Calculated properties

compound & case & theory & remark & result \\
\hline
AbA BcB CaC AbA BcB CaC AbA polytype of 7-layer WS$_2$ & bottom-up stacking notation, uppercase anions & r²SCAN+rVV10 & not checked against measurements & share of the valence band maximum on layer 6 from the bottom 40 %; share of the valence band maximum on layer 7 from the bottom 14 %; conduction band minimum relative to the vacuum above (at K) -4.316 eV; share of the conduction band minimum on layer 1 from the bottom 100 %; share of the conduction band minimum on layer 2 from the bottom 0.00 %; share of the conduction band minimum on layer 3 from the bottom 0.00 % \\
MoSe$_2$ (6 ML, layer sequence AbA BcB AbA BcB AbA BcB) & bottom-up stacking notation, uppercase anions & rev-vdW-DF2 with spin-orbit coupling & not checked against measurements & share of the valence band maximum on layer 6 from the bottom 3 %; conduction band minimum relative to the vacuum above (at 0.56 of the way from Γ to K) -4.357 eV; share of the conduction band minimum on layer 1 from the bottom 6 %; share of the conduction band minimum on layer 2 from the bottom 15 %; share of the conduction band minimum on layer 3 from the bottom 30 %; share of the conduction band minimum on layer 4 from the bottom 24 % \\